{"compound": "the gas-phase ion-pair formation e⁻ + Pt(C2Me2)(CO)2 → Pt(CO)2⁻ + MeC≡CMe⁺ + e⁻", "system": "C2Me2: 2-butyne", "method": "B2GP-PLYP-D3(BJ)//ωB97X-D3(BJ)", "remark": "not checked against measurements", "thermodynamic threshold (T = 0 K) [eV]": 9.79}
{"compound": "gas-phase dissociative electron attachment e⁻ + SnMe3(GeH3) → SnMe3⁻ + GeH3", "method": "CCSD(T)//ωB97X-D3(BJ)", "remark": "not checked against measurements", "thermodynamic threshold (T = 0 K) [eV]": 1.20}
{"compound": "the gas-phase dissociative electron attachment e⁻ + GaMe3(py) → GaMe2(py) + CH3⁻", "system": "py: pyridine", "method": "PBE0-D3(BJ)//ωB97X-D3(BJ)", "remark": "not checked against measurements", "thermodynamic threshold (T = 0 K) [eV]": 2.95}
{"compound": "the gas-phase dissociative ionization e⁻ + ScEt3 → ScEt2⁺ (rearranged) + C2H5 + 2 e⁻", "method": "B2GP-PLYP-D3(BJ)//ωB97X-D3(BJ)", "remark": "not checked against measurements", "thermodynamic threshold (T = 0 K) [eV]": 8.18}
{"compound": "the gas-phase dissociative ionization e⁻ + NbCl5(thf) → NbCl4(thf)⁺ + Cl + 2 e⁻", "system": "thf: tetrahydrofuran", "method": "ωB97M-V//ωB97X-D3(BJ)", "remark": "not checked against measurements", "thermodynamic threshold (T = 0 K) [eV]": 10.00}
{"compound": "the gas-phase ion-pair formation e⁻ + CoCp(CO)(NMe3) → CoCp(NMe3)⁻ (as loosely held pieces) + CO⁺ + e⁻", "method": "r2SCAN-D4//ωB97X-D3(BJ)", "remark": "not checked against measurements; a ground state's spin is unsure", "thermodynamic threshold (T = 0 K) [eV]": 15.93}
{"compound": "gas-phase dissociative ionization e⁻ + TiH(vinyl)3 → TiH(vinyl)2 + C2H3⁺ + 2 e⁻", "method": "ωB97M-V//ωB97X-D3(BJ)", "remark": "not checked against measurements; unsure, as CCSD(T) disagrees", "thermodynamic threshold (T = 0 K) [eV]": 11.08}
{"compound": "gas-phase ion-pair formation e⁻ + Co(acac)(CO) → Co(acac)⁻ + CO⁺ + e⁻", "system": "acac: acetylacetonato", "method": "r2SCAN-D4//ωB97X-D3(BJ)", "remark": "not checked against measurements", "thermodynamic threshold (T = 0 K) [eV]": 15.58}
{"compound": "the gas-phase dissociative electron attachment e⁻ + Ti(MeCp)H3 → TiH3⁻ + MeCp", "method": "B2GP-PLYP-D3(BJ)//ωB97X-D3(BJ)", "remark": "not checked against measurements", "thermodynamic threshold (T = 0 K) [eV]": 3.08}
{"compound": "the gas-phase ion-pair formation e⁻ + Cu(acac)(NMe3) → Cu(NMe3)⁺ + acac⁻ + e⁻", "system": "acac: acetylacetonato", "method": "ωB97M-V//ωB97X-D3(BJ)", "remark": "not checked against measurements", "thermodynamic threshold (T = 0 K) [eV]": 6.85}
{"compound": "gas-phase ion-pair formation e⁻ + CoCp(CO)(thf) → CoCp(thf)⁻ (as loosely held pieces) + CO⁺ + e⁻", "system": "thf: tetrahydrofuran", "method": "ωB97M-V//ωB97X-D3(BJ)", "remark": "not checked against measurements; a ground state's spin is unsure", "thermodynamic threshold (T = 0 K) [eV]": 15.68}
{"compound": "the gas-phase dissociative ionization e⁻ + Ta(NtBu)(NH2) → Ta(NtBu)⁺ + NH2 + 2 e⁻", "method": "CCSD(T)//ωB97X-D3(BJ)", "remark": "not checked against measurements; spin-contaminated; a ground state's spin is unsure", "thermodynamic threshold (T = 0 K) [eV]": 11.06}